Simulation summary

## amorphous Al2O3 with 7.2 OH/nm², reaction O-H* + MoCl5 → O-MoCl4* + HCl at a full inhibitor layer of pyrrole (bound by pyrrole + OH* → C4H4N* + H2O; 2.7 per nm²), surface cell area 1.11 nm²
HSE06-D3(BJ)//r²SCAN+rVV10 results
remark: not checked against measurements; from a constrained structure, not a true saddle; its electronic state is in doubt; one patch of a glass that a learned potential made; the slab has a lower form; the true top may be higher
saddle-point energy relative to the isolated reactants: -1.00 eV
reaction barrier from the adsorbed state: 0.72 eV
ΔETS, inhibited minus uninhibited surface, each at its best site: 0.45 eV

## amorphous HfO2 with 6.7 OH per nm², reaction [C5H7O2]* + HfCp2Cl2 → Cl* + [C5H7O2]Hf(C5H5)2Cl* (HfCp2Cl2 = dichlorobis(cyclopentadienyl)hafnium) at a full inhibitor layer of acetylacetone (enol) (bound by Hacac + OH* → C5H7O2* + H2O; 3.3 per nm²), 1.19 nm² cell
optB88-vdW//r²SCAN+rVV10 results
remark: not checked against measurements; from a constrained structure, not a true saddle; one patch of a glass that a learned potential made
saddle-point energy relative to the isolated reactants: 1.25 eV
reaction barrier from the adsorbed state: 2.19 eV

## a-Si3N4 with 4.3 NH2/nm² and 4.3 NH/nm², reaction N-H* + Ti(NMe2)4 → N-Ti(NMe2)3* + HNMe2 (Ti(NMe2)4 = tetrakis(dimethylamido)titanium) at a full inhibitor layer of acetylacetone (enol) (bound by Hacac + NH2* → C5H7O2* + NH3; 3.4 per nm²), less one molecule per cell,, surface cell area 1.16 nm²
optB88-vdW//r²SCAN+rVV10 results
remark: not checked against measurements; a higher saddle may lie on the way; from a constrained structure, not a true saddle; its edge-sharing tetrahedra may be unusually reactive; one patch of a glass that a learned potential made; the slab has a lower form
saddle-point energy relative to the isolated reactants: 1.86 eV
reaction barrier from the adsorbed state: 2.65 eV
ΔETS, inhibited minus uninhibited surface, each at its best site: 2.45 eV

## bare W(110), reaction HfCp2Me2 → Hf(C5H5)2Me* + Me* (HfCp2Me2 = bis(cyclopentadienyl)dimethylhafnium) at a full inhibitor layer of butylphosphonic acid (bound by BuPO3H2 → PC4H10O3* + ½ H2; 5.4 per nm²), 1.48 nm² cell
r²SCAN+rVV10 results
remark: not checked against measurements; a surface atom is drawn up, over an unknown barrier; from a constrained structure, not a true saddle; its electronic state is in doubt; the inhibitors move aside, over an unknown barrier
saddle-point energy relative to the isolated reactants: 11.12 eV
reaction barrier from the adsorbed state: 11.73 eV
ΔETS, inhibited minus uninhibited surface, each at its best site: 13.52 eV

## pristine Mo(110), reaction Mo(NtBu)2(NMe2)2 → Mo(NtBu)2(NMe2)* + NMe2* (Mo(NtBu)2(NMe2)2 = bis(tert-butylimido)bis(dimethylamido)molybdenum) at a full inhibitor layer of ethanol (bound by EtOH → C2H5O* + ½ H2; 5.9 per nm²), surface cell area 1.54 nm²
r²SCAN+rVV10 results
remark: not checked against measurements; an unconfirmed saddle; its electronic state is in doubt; the inhibitors move aside, over an unknown barrier
saddle-point energy relative to the isolated reactants: 2.29 eV
reaction barrier from the adsorbed state: 3.05 eV
ΔETS, inhibited minus uninhibited surface, each at its best site: 6.94 eV

## dehydrated a-SiO2 (1.4 free OH nm⁻², strained and exposed Si), reaction [C6H6N]* + Ru(tmm)(CO)3 → [C6H6N]Ru(tmm)(CO)2* + CO (Ru(tmm)(CO)3 = tricarbonyl(trimethylenemethane)ruthenium) at a full inhibitor layer of aniline (bound by aniline → C6H6N* + H*; 1.4 per nm²), less one molecule per cell,, surface cell area 1.45 nm²
ωB97M-V//r²SCAN+rVV10 results
remark: not checked against measurements; an unconfirmed saddle; one patch of a glass that a learned potential made; the slab has a lower form
saddle-point energy relative to the isolated reactants: 1.21 eV
reaction barrier from the adsorbed state: 1.92 eV

## hydrogenated amorphous SiC with 42 atomic percent hydrogen (simulated as Si40C44H60), reaction Si-H + HF → Si-F + H2 of one molecule with one Si-H bond, one site selected as typical, initial bond length 1.48 Å, attacked Si linked to 1 H and 3 C, leaving-group H to 1 Si
r²SCAN on r²SCAN+rVV10 geometries results
remark: barely checked against measurements; the glass is a bond-switching model; probably about 0.2 eV too low, to judge by coupled cluster on molecules
ETS (vs. free gas + empty glass): 1.61 eV
activation energy relative to the molecule's lowest-energy state next to the bond: 1.83 eV

## a-Ta2O5, reaction Ta-O + H2O → Ta-OH + H-O of one molecule with one Ta-O bond, for one representative 1.81 Å Ta–O bond, attacked Ta coordinated by 5 O, leaving O by 2 Ta, Ta–O–Ta angle 141°
r²SCAN on r²SCAN+rVV10 geometries results
remark: barely checked against measurements; a learned potential made the glass; probably about 0.2 eV too low, to judge by coupled cluster on molecules; the search is unsure in glasses with a metal; the attacked bond doesn't fully break
ETS (vs. free gas + empty glass): 1.20 eV